DFT results

compound	space group	case	functional	remark	result
indium telluride InTe	R3m, no. 160	2D form, 1 layer	HSE06@PBE	-	E_vac − E_CBM 3.58 eV
Ga6 S2 Se1 Te3	-	2D form	PBE+D4	doubtful	E_vac − E_CBM 4.08 eV
δ′-Ti2N	-	(001) surface plane, 11.0 Å film	DFT (PBE)	doubtful: it includes the strain energy of another functional's geometry	surface energy 1.86 J/m2
B2 CoFe	Pm-3m	(110) surface, 6.0 Å film	DFT (r2SCAN)	-	surface energy 2.72 J/m2
Li4Zn4AsP3	P-43m	-	DFT (r2SCAN)	-	volume per atom 15.9 Å³/atom
As1 Ga2 In1 P2	Imm2, no. 44	-	DFT (PBEsol)	-	calculated electronic band gap 0.68 eV
ThCr2Si2-type BaRh2As2	-	(101) surface plane, 3.8 Å film	DFT-LDA	-	DOS near EF (about ±0.2 eV) 1.173 states/eV per atom
Cu2 In2 S1 Se1 Te2	P1, no. 1	-	PBE+D3	doubtful: it includes the strain energy of another functional's geometry	formation energy referenced to the C2 phases of Cu2In2SSe3 and Cu2In2STe3 1.994 meV/atom